Simulation summary

DD-PBE0 on HSE06 geometries predicts that a zirconium self-interstitial (Zr_i) in monoclinic zirconium oxide in P21/c (charge -1, spin 1/2, about C1 symmetry, nucleus: Zr with 7 O at 2.04 to 2.34 Å, 4.19 Å from the atom with the most spin) (remark: hardly checked against measurements for such a metal; the orbital term is left out, and may be large; the isotropic part lacks core polarization) has an anisotropic component (A∥ − A_iso)/2 of the ⁹¹Zr hyperfine tensor of 1.52 MHz.
PBEsol on HSE06 geometries predicts that lanthanum at the hafnium position (LaHf) in ordered Hf0.5Zr0.5O2 in Pc (polar orthorhombic phase, Hf and Zr in alternate (001) planes, charge 0, spin 1/2, about C1 symmetry, nucleus: Zr with 7 O at 2.05 to 2.23 Å, 3.18 Å from the atom with the most spin) (remark: a lower, rearranged state exists; the defect's images may have set the spin's place; the isotropic part lacks core polarization) has an anisotropic component (A∥ − A_iso)/2 of the ⁹¹Zr hyperfine tensor of -0.34 MHz.